Mn2Ge (space group P4/nmm); r2SCAN; computed band gap: 0.0 eV
cubic CoNi₃H₈ (space group Pm3̄m); PBEsol with the coupling to phonons; Sommerfeld coefficient γ: 7.16 mJ/(mol K²)
cubic AlF₃ (space group Im3̄); r2SCAN; formation energy: -3.9 eV per atom [experimental value: AlF3 (R-3c): formation enthalpy -1504 kJ/mol, or -3.897 eV/atom (298 K)]
(120)-oriented orthorhombic Mg₇CrSn₄N₁₂ surface (space group Pmn2₁), nonmagnetic calculation; r2SCAN; surface energy: 1.6 J/m²
PtHfO4 (space group Cmmm), temperature: 300, mass of: Pt, mass: 28.0; Boltzmann equation in PET-MAD, on a structure that the potential relaxed and DFT didn't, with Pt's mass set to 28; mean lattice thermal conductivity at 300 K by the Boltzmann equation in a learned potential, with one element's mass changed: 38.60 W/(m K); lattice thermal conductivity in its best direction at 300 K by the Boltzmann equation in a learned potential, with one element's mass changed: 59.99 W/(m K); lattice thermal conductivity in its worst direction at 300 K by the Boltzmann equation in a learned potential, with one element's mass changed: 22.33 W/(m K); ratio of the best direction's lattice thermal conductivity to the worst's at 300 K by the Boltzmann equation in a learned potential, with one element's mass changed: 2.69; mean lattice thermal conductivity with one isotope of each element at 300 K by the Boltzmann equation in a learned potential, with one element's mass changed: 38.99 W/(m K); mean width of the phonons, as a share of their frequency, at 300 K by the Boltzmann equation in a learned potential, with one element's mass changed: 0.92 %
triclinic Ba₂SrCaIn₂Sb₂O₁₂ (space group P1); HSE06; net magnetic moment: 0.0 μB per atom
monoclinic CuPt₃O₆ (space group C2/m); r²SCAN+U; formation energy: -0.7 eV per atom
B1 CaSe; r²SCAN+rVV10; density: 3.83 g/cm³; cohesive energy: 4.79 eV/atom [experimental value: density 3.806 g/cm³, cohesive energy 185 kcal/mol (six-coordinate structure)]
trigonal CrHfSbO₆ (space group P3̄1c), temperature: 300; r²SCAN+U (remark: without scattering by spins); lattice thermal conductivity in its best direction at 300 K by the Boltzmann equation in r2SCAN+U: 20.50 W/(m K); mean lattice thermal conductivity with one isotope of each element at 300 K by the Boltzmann equation in r2SCAN+U: 20.52 W/(m K); lattice thermal conductivity along a at 300 K by the Boltzmann equation in r2SCAN+U: 20.28 W/(m K); lattice thermal conductivity along b at 300 K by the Boltzmann equation in r2SCAN+U: 20.28 W/(m K); lattice thermal conductivity along c at 300 K by the Boltzmann equation in r2SCAN+U: 20.50 W/(m K)
rhombohedral Lu₂S₃ (space group R3̄c); r2SCAN; formation energy: -2.3 eV per atom
monoclinic GaAlO₃, temperature: 300, grain: 20; Boltzmann equation in PET-MAD, on a structure that the potential relaxed and DFT didn't; mean lattice thermal conductivity at 300 K by the Boltzmann equation in a learned potential: 24.99 W/(m K); lattice thermal conductivity in its best direction at 300 K by the Boltzmann equation in a learned potential: 33.75 W/(m K); lattice thermal conductivity in its worst direction at 300 K by the Boltzmann equation in a learned potential: 18.18 W/(m K); ratio of the best direction's lattice thermal conductivity to the worst's at 300 K by the Boltzmann equation in a learned potential: 1.86; mean lattice thermal conductivity with one isotope of each element at 300 K by the Boltzmann equation in a learned potential: 25.35 W/(m K); mean width of the phonons, as a share of their frequency, at 300 K by the Boltzmann equation in a learned potential: 0.95 %
La2Ti3O9 (space group C2/m); r²SCANh; electronic permittivity: 5.40; lowest optical vibration at Γ: -75 cm⁻¹; highest vibration at Γ, with the longitudinal shift: 910 cm⁻¹
trigonal LiTaFe₂Si₂ (space group P3̄m1); r2SCAN; density: 7.36 g/cm³; energy above competing phases: 167 meV/atom; cohesive energy: 4.93 eV/atom; states at Fermi level: 0.33 per eV per atom
ZnPbP8 (space group P4/nmm), temperature: 300; r2SCAN; lattice thermal conductivity in its best direction at 300 K by the Boltzmann equation in r2SCAN: 4.76 W/(m K); mean lattice thermal conductivity with one isotope of each element at 300 K by the Boltzmann equation in r2SCAN: 3.95 W/(m K); share of the heat-carrying phonons' scattering that is by four-phonon collisions at 300 K by the Boltzmann equation in r2SCAN: 7.4 %; free path beyond which half of the heat is carried at 300 K by the Boltzmann equation in r2SCAN: 19.0 nm; lattice thermal conductivity along a at 300 K by the Boltzmann equation in r2SCAN: 4.76 W/(m K); lattice thermal conductivity along b at 300 K by the Boltzmann equation in r2SCAN: 4.76 W/(m K)
Na4CrSbO6 (space group C2); r²SCAN+U; volume: 11 Å³ per atom
cubic MgCd₃ (space group Pm3̄m); r²SCAN, from the optical spectrum; plasma energy of the free electrons: 9.26 eV
orthorhombic La₂YAlTe₆ (space group Cmc2₁); HSE06; computed band gap: 1.7 eV
hexagonal TaReP₂ (space group P6̄m2); r2SCAN; formation energy: -0.6 eV per atom
aluminogermanate sodalite Na₄Al₃Ge₃O₁₂Br; r2SCAN; formation energy: -2.4 eV per atom
(110)-oriented elpasolite Cs₂NaSbCl₆ surface; r²SCAN+rVV10; surface energy: 0.3 J/m²
Sc7InSn4Se16 (space group R3m); Meep, on r²SCAN+rVV10 with the gap of HSE06; wire-grid extinction ratio at 365 nm: 46.6 dB; wire-grid transmittance at 365 nm: 55 %
cubic Na₄Ca(CN₂)₃ (space group Im3̄m); r2SCAN; formation energy: -0.7 eV per atom
(0001)-oriented hexagonal AlSi₂ON₃ surface (space group P6₃/m); r2SCAN; ionization potential: 5.9 eV
Ca3YO4 (space group R-3m), (01-15) surface; r2SCAN; work function: 2.5 eV